DFT results

Formula, System, Theory, Remark, Result
scission of CH₃CNCH₂* into CH₃CNCH* and H* on the (100) face of the δ phase of Ni₂Si terminated by Ni (axes b < a < c), -, rev-vdW-DF2, not checked against measurements, reaction energy (each species adsorbed separately) 0.44 eV
amorphous TiO₂ with 4.1 OH/nm², "reaction [C4H9S]* + TiCl4 → Cl* + [C4H9S]TiCl3 at a full inhibitor layer of butanethiol (bound by BuSH + OH* → C4H9S* + H2O; 2.7 per nm²), less one molecule per cell,, in-plane cell area 1.46 nm²", optB88-vdW//r2SCAN+rVV10, not checked against measurements; one patch of a glass that a learned potential made, reaction energy (from the separated reactants to the separated products) 0.39 eV
clean (110) surface of molybdenum, "reaction AlEt3 → C6H14Al* + H* (by C-H scission; AlEt3 = triethylaluminium), in-plane cell area 1.12 nm²", RPBE//r2SCAN+rVV10, not checked against measurements, "reaction energy (from the separated reactants to the adsorbed products, with the surface annealed) -1.35 eV"
the reaction CH3C(CH3)O* → CH3CCH3* + O* on Si-terminated C54-TiSi2(111), -, rev-vdW-DF2, not checked against measurements, reaction energy (each species adsorbed separately) -0.52 eV
the reaction CH3OH* → CH3O* + H* on Al-terminated Al3Ti(110), -, r2SCAN+rVV10//rev-vdW-DF2, not checked against measurements, reaction energy (each species adsorbed separately) -0.92 eV
"NH₂/OH/NH-terminated amorphous Si₂N₂O (1.7, 3.4 and 3.4 groups/nm², respectively)", "reaction N-H* + PCl3 → N-PCl2* + HCl, in-plane cell area 1.18 nm²", ωB97M-V//r2SCAN+rVV10, not checked against measurements; its edge-sharing tetrahedra may be unusually reactive; one patch of a glass that a learned potential made; the slab has a lower form, reaction energy (from the separated reactants to the separated products) -0.30 eV
the reaction WCl* + H* → W* + HCl* on Si-terminated tetragonal WSi2(112), -, r2SCAN+rVV10//rev-vdW-DF2, this method puts whole depositions too far uphill, reaction energy (each species adsorbed separately) 3.08 eV
bare TiN(100) slab, "reaction AlMe3 → AlMe2* + Me* (AlMe3 = trimethylaluminium), in-plane cell area 1.16 nm²", r2SCAN+rVV10, not checked against measurements, reaction energy (from the separated reactants to the adsorbed products) -0.98 eV
"Si(100)-(2×1), with one F on each dimer atom", "etch step (*Si)SiF3 + F(g) → *Si• + SiF4(g) (F• breaking the last Si-Si back bond; once the site has reacted with 2 F2), 1.18 nm² cell", HSE06-D3(BJ)//r2SCAN+rVV10, not checked against measurements; its electronic state is in doubt, "reaction energy (from the separated reactants to the adsorbed products, before desorption) -4.64 eV; desorption energy of the gaseous product 0.40 eV"
otherwise H-saturated Si(001)(2×1) containing SB steps without rebonding, "reaction Br* + H* → HBr(g) (recombinative desorption) at two neighbouring atoms of a step's edge (Ge-Br and Ge-H), in-plane supercell area 4.73 nm²", HSE06-D3(BJ)//r2SCAN+rVV10 with a CCSD(T) cluster correction, "not checked against measurements; a state with two lone dangling bonds may have a lower, spin-polarized form", "reaction energy (to the adsorbed products, before desorption) 2.63 eV"
dissociation step *Al(CH₃)₂Cl₂ → *Al(CH₃)Cl₂ + *CH₃ on the Al-terminated (001) facet of theta-phase CuAl₂, -, optB88-vdW//rev-vdW-DF2, this method puts whole depositions too far uphill, reaction energy (each species adsorbed separately) -0.21 eV
P2(ads) → 2 P(ads) on mixed-terminated (Al/Co) CoAl(110), -, r2SCAN+rVV10//rev-vdW-DF2, not checked against measurements; the slab's lower magnetic state isn't used, reaction energy (each species adsorbed separately) -0.80 eV
phosphosilicate glass with one P to eight Si (modelled as Si32P4O74), "reaction Si-O + H2O → Si-OH + H-O of one molecule with one Si-O bond, at one 1.65 Å bond picked for a low product, with the attacked Si bonded to 4 O, and the leaving O to 1 P and 1 Si at an angle of 130° to the bond", rev-vdW-DF2 on r2SCAN+rVV10 geometries, the same calculation in r2SCAN+rVV10 missed its lab check on reaction energies; the glass is a bond-switching model, "reaction energy (from the free gas and the empty glass, negative if favourable) -0.67 eV"
CH₂C(CH₂)CHO(ads) → CH₂C(CH₂)CO(ads) + H(ads) on the Ru(10-11) surface, -, optB88-vdW//rev-vdW-DF2, not checked against measurements, reaction energy (each species adsorbed separately) -0.11 eV
"amorphous Si₃N₄ film surface with NH₂ and NH site densities of 4.3 and 4.3 nm⁻², respectively", "reaction N-H* + LaCp3 → N-La(C5H5)2* + CpH (LaCp3 = tris(cyclopentadienyl)lanthanum), in-plane cell area 1.16 nm²", rev-vdW-DF2//r2SCAN+rVV10, not checked against measurements; its edge-sharing tetrahedra may be unusually reactive; one patch of a glass that a learned potential made; the slab has a lower form, reaction energy (from the separated reactants to the adsorbed products) -0.73 eV; reaction energy (from the separated reactants to the separated products) -0.24 eV; desorption energy of the gaseous product 0.49 eV
hydroxylated bixbyite In₂O₃(111) with 3.4 bridging OH/nm², "reaction O-H* + HfCl4 → O-HfCl3* + HCl (first ligand exchange), in-plane supercell area 1.78 nm²", HSE06-D3(BJ)//r2SCAN+rVV10, not checked against measurements; other bonds change too, "reaction energy (from the separated reactants to the separated products) -1.23 eV; reaction energy (from the separated reactants to the adsorbed products, before desorption) -1.55 eV; desorption energy of the gaseous product 0.32 eV"
*CH₃CH₂CH₃ → *CH₃CH₂CH₂ + *H on the Hf/N-terminated HfN(100) facet, -, RPBE//rev-vdW-DF2, not checked against measurements; the program warned about an electronic state, reaction energy (each species adsorbed separately) -0.19 eV
amorphous Al2O3 with 7.2 OH per nm², "reaction O-[C5H15N2Si]* + MoO2Cl2 → O-MoO2Cl* + [C5H15N2Si]Cl at a full inhibitor layer of tris(dimethylamino)(methyl)silane (bound by SiMe(NMe2)3 + H* → SiC5H15N2* + C2H7N; 1.8 per nm²), less one molecule per cell,, 1.11 nm² cell", optB88-vdW//r2SCAN+rVV10, not checked against measurements; one patch of a glass that a learned potential made; the slab has a lower form, reaction energy (from the separated reactants to the adsorbed products) -0.58 eV; reaction energy (from the separated reactants to the separated products) 0.43 eV
surface reaction Co(acac)2(ads) → Co(acac)(ads) + acac(ads) on Co(0001), acac: acetylacetonate, optB88-vdW//rev-vdW-DF2, this method puts whole depositions too far uphill, reaction energy (each species adsorbed separately) 0.28 eV
bare GaN(10-10) slab, "etch step HCl(g) → Cl (on 1 Ga) + H (on 1 N) (HCl splitting its H-Cl bond, starting over Ga and N), A_cell = 0.99 nm²", HSE06-D3(BJ)//r2SCAN+rVV10, not checked against measurements, reaction energy (from the separated reactants to the product) -3.22 eV
dissociation of adsorbed SiF₃N(CH₃)₂ into adsorbed SiF₂N(CH₃)₂ and an adsorbed F atom on Si-terminated MnP-type RhSi(011) (axes b < a < c), -, optB88-vdW//rev-vdW-DF2, not checked against measurements, reaction energy (each species adsorbed separately) -1.31 eV
reaction Ir(MeCp)(cod)* + H* → Ir(cod)* + MeCpH* on Ir(111), "MeCpH: 1-methylcyclopentadiene, cod: 1,5-cyclooctadiene", RPBE//rev-vdW-DF2, this method puts whole depositions too far uphill, reaction energy (each species adsorbed separately) -1.72 eV
otherwise clean Si₀.₇₅Ge₀.₂₅(001)-(2×1) coherently strained to Si (−1.0% strain), "reaction Cl* + H* → HCl(g) (recombinative desorption) at neighbouring atoms of two dimers in one row (Si-Cl and Si-H), in-plane supercell area 2.36 nm²", rev-vdW-DF2//r2SCAN+rVV10, not checked against measurements; one random arrangement of the alloy, "reaction energy (to the separated products) 2.40 eV; reaction energy (to the adsorbed products, before desorption) 2.02 eV; desorption energy of the gaseous product 0.38 eV"
"loss of one I atom from adsorbed SiCl₂I₂ to the surface, forming SiCl₂I* and I*, on Si-terminated CoSi₂(111)", -, r2SCAN+rVV10//rev-vdW-DF2, not checked against measurements, reaction energy (each species adsorbed separately) -1.61 eV
the reaction CCHC* → CCC* + H* on Si-terminated TiSi(210) (axes b < c < a), -, r2SCAN+rVV10//rev-vdW-DF2, not checked against measurements, reaction energy (each species adsorbed separately) 0.58 eV
the reaction Al(C2H5)3I* → Al(C2H5)3* + I* on Al-terminated Al3Ta(110), -, r2SCAN+rVV10//rev-vdW-DF2, this method puts whole depositions too far uphill, reaction energy (each species adsorbed separately) -0.61 eV
amorphous HfO₂ with 6.7 OH/nm², "reaction [C2H5O]* + MoCl5 → Cl* + [C2H5O]MoCl4 at a full inhibitor layer of ethanol (bound by EtOH + OH* → C2H5O* + H2O; 5.9 per nm²), less one molecule per cell,, in-plane cell area 1.19 nm²", r2SCAN+rVV10, not checked against measurements; in the adsorbed product the ligand only bridges to the surface; one patch of a glass that a learned potential made, reaction energy (from the separated reactants to the adsorbed products) -2.05 eV
SiCl₂OCH₃* → CH₃O* + SiCl₂* on Si-terminated NbSi₂(10-12), -, r2SCAN+rVV10//rev-vdW-DF2, not checked against measurements, reaction energy (each species adsorbed separately) 0.17 eV
decomposition of *CCHCHCHC to *CHCHCHC and *C over CsCl-type RuSi(110) with mixed Ru/Si termination, -, optB88-vdW//rev-vdW-DF2, not checked against measurements, reaction energy (each species adsorbed separately) 0.78 eV
amorphous SiO₂ with 4.1 OH/nm², "reaction O-H* + Zr(NMe2)4 → O-Zr(NMe2)3* + HNMe2 (Zr(NMe2)4 = tetrakis(dimethylamido)zirconium) at a full inhibitor layer of (dimethylamino)trimethylsilane (bound by SiMe3(NMe2) + H* → SiC3H9* + C2H7N; 2.8 per nm²), less one molecule per cell,, in-plane cell area 1.45 nm²", ωB97M-V//r2SCAN+rVV10, not checked against measurements; one patch of a glass that a learned potential made; the slab has a lower form, reaction energy (from the separated reactants to the adsorbed products) -2.12 eV; reaction energy (from the separated reactants to the separated products) -1.12 eV
decomposition of adsorbed Mo(NH₃)(PF₃) to adsorbed Mo(PF₃) and NH₃ over the Mo/N-terminated (001) surface of β-Mo₂N, -, r2SCAN+rVV10//rev-vdW-DF2, this method puts whole depositions too far uphill; the program warned about an electronic state, reaction energy (each species adsorbed separately) 0.12 eV
"hydrogenated amorphous silicon carbonitride (a-SiCN:H, 39 at.% H, Si₃₆N₂₂C₂₈H₅₄ cell)", "reaction Si-N + NH3 → Si-NH2 + H-N of one molecule with one Si-N bond, lowest among the bonds of this kind examined", r2SCAN+rVV10, this method missed its lab check on reaction energies; the glass is a bond-switching model, "reaction energy (from the free gas and the empty glass, negative if favourable) -1.19 eV"